DFT results

When Mg2Cd2HgTe5 (space group Cm) is calculated with PBE0-1/3, the calculated minimum direct band gap is 2.811 eV.
When monoclinic C₈H₂Cl₄O₄ (space group C2/m) (at a pressure of 4.5 GPa) is calculated with BEEF-vdW, the calculated minimum direct band gap is 3.437 eV.
We ran GGA-PBEsol on ZnAl2SiN4 (space group Pm) and found that its calculated minimum direct band gap is 2.408 eV.
We ran HSE06+D3(BJ) on 1T-titanium disulfide and found that its calculated minimum direct band gap is 1.192 eV.
When tetragonal AgAlZrTe₄ (silver aluminum zirconium telluride) (space group I4̄) is calculated with HSE, the calculated minimum direct band gap is 1.949 eV.
When orthorhombic CO₂ (carbon dioxide) (space group Cmce) (at a pressure of 0.5 GPa) is calculated with LDA, the calculated minimum direct band gap is 7.136 eV.
When rhombohedral ordered Ba₀.₅Ca₀.₅Se₀.₅Te₀.₅ (space group R3m) is calculated with r²SCAN, the calculated minimum direct band gap is 2.599 eV.
We ran r²SCAN on delafossite LaCuO₂ (space group R3̄m) and found that its calculated minimum direct band gap is 2.751 eV.
When Sr2SeI2 (space group R-3m) (on the lattice of Sr2TeI2) is calculated with HSE06+D3, the calculated minimum direct band gap is 4.126 eV, the VRH shear modulus G is 5.59 GPa, the Young's modulus E in the Hill approximation is 13.17 GPa, the elastic stiffness coefficient c11 is 30.20 GPa, the elastic stiffness coefficient c12 is 5.06 GPa and the elastic stiffness coefficient c13 is 1.37 GPa.
We ran DD-RSH-CAM on post-aragonite CaCO3 (space group Pmmn) (at 2 GPa) and found that its calculated minimum direct band gap is 8.847 eV.
We ran DD-RSH-CAM on monoclinic CaGeCl₄ (space group C2/m) and found that its calculated minimum direct band gap is 5.159 eV.
When BaSrTiSe4 (space group P21/m) is calculated with r²SCAN, the calculated minimum direct band gap is 2.092 eV.
When monoclinic ordered PbSnSe₀.₅Te₀.₇₅S₀.₇₅ (space group Pm) is calculated with HSE, the calculated minimum direct band gap is 0.406 eV.
We ran AM05 on orthorhombic KAlTe₂ (potassium aluminum telluride) (space group Cccm) and found that its calculated minimum direct band gap is 1.941 eV.
When Ag2GeS2Te (space group Imm2) (+3% shear strain between [001] and [100]) is calculated with HSE, the calculated minimum direct band gap is 1.060 eV, the energy relative to the unstrained structure is 1.398 meV/atom and the τ is 0.580 GPa.
When monoclinic K₂PbCl₄ (potassium tetrachloroplumbate(II)) (space group C2/m) (lattice fixed to that of Rb₂PbCl₄) is calculated with N12 (remark: doubtful: it relaxed to a cell whose proportions differ from the given one's by over 8%), the calculated minimum direct band gap is 3.444 eV.